DFT results

Q: What does r2SCAN ΔSCF on r2SCAN+rVV10 geometries give for a surface Ge atom (bonded to 3 Ge, and to I of the adsorbate; 0.7 Å below the adsorbate-free surface's top heavy atom; one of 4 alike) beside reacted SiI4 (split into I2Si (on Ge) and 2 × I (on Ge)) on clean Ge(100)-p(2×2) with buckled dimers (adsorbed at a surface density of 0.78 × 10¹⁴ per cm²) (remark: its lab check passed, but had no case like this; a 3p hole stands in for the 3d one; other products may be lower)?
A: The core-level Ge 3d5/2 binding energy (from the vacuum level of the adsorbate-free surface, calibrated to one measured line) is 34.04 eV, the core-level Ge 3d5/2 binding-energy shift (relative to the substrate's own line) is 0.24 eV, the initial-state part of the Ge 3d5/2 shift (relative to the substrate's own line) is 0.24 eV and the final-state (screening) part of the Ge 3d5/2 shift (relative to the substrate's own line) is 0.00 eV.

Q: What does LAK on r2SCAN geometries give for an O atom (bonded to 2 In and 2 Ga at 1.90 to 2.45 Å) in amorphous In-Ga-O with In:Ga = 2:1 (defect-free, melt-quenched sample 6) (remark: such values missed their lab check; a learned potential made the glass; the sign means little, as η is near 1)?
A: The quadrupole coupling C_Q of ¹⁷O is -2.32 MHz.

Task: estimate the optB88-vdW//rev-vdW-DF2 result for the surface step CHC(CF3)O* + O* → CC(CF3)O* + OH* on the (100) face of rhodium (remark: not checked against measurements).
Answer: reaction energy (each species adsorbed separately) 0.26 eV

Q: What does DFT-HSE06 give for an intact Si–O bond close to the SiO2/GaN(1-100) interface (1.3 Å into the amorphous SiO2 from interface 1, total charge 0, reaction: Si-O + H2O → Si-OH + H-O) (remark: one path at one site in one model; the bonds that change differ from those named; may include a change elsewhere in the stack; not checked against measurements)?
A: The forward barrier is 2.14 eV, the reverse barrier is 2.47 eV and the reaction energy (final less initial state) is -0.33 eV.